DFT results

Crystal, System, Method, Remark, Result
Ti(0001) with 0.8 Cl per nm² on its terrace, "etch step *TiCl + *Cl → TiCl2(g) (the Ti is an adatom, and takes Cl from the terrace), 1.19 nm² cell", transition-state theory on RPBE//r2SCAN+rVV10, not checked against measurements; its electronic state is in doubt; r2SCAN+rVV10's magnetism here may be an artefact; the products lie above the transition state; the saddle may be that of another motion, lg(k/s⁻¹) for passage over the barrier at 25 °C 9.5; lg(k/s⁻¹) for passage over the barrier at 250 °C 10.9; lg(k/s⁻¹) for passage over the barrier at 600 °C 11.6
OH-terminated β-Ga₂O₃(010) with 5.8 terminal OH/nm² plus 5.8 bridging OH/nm², "reaction O-H* + TiCl4 → O-TiCl3* + HCl (first ligand exchange), cell cross-section 1.37 nm² parallel to the surface", transition-state theory on rev-vdW-DF2//r2SCAN+rVV10, r2SCAN+rVV10 missed its lab check on barriers; other bonds change too; the products lie above the transition state, decadic logarithm of the kinetic constant in 1/s for an intermediate crossing the barrier at 100 °C 7.4; decadic logarithm of the kinetic constant in 1/s for an intermediate crossing the barrier at 200 °C 8.5; decadic logarithm of the kinetic constant in 1/s for an intermediate crossing the barrier at 300 °C 9.2; decadic logarithm of the kinetic constant in 1/s for an intermediate crossing the barrier at 400 °C 9.7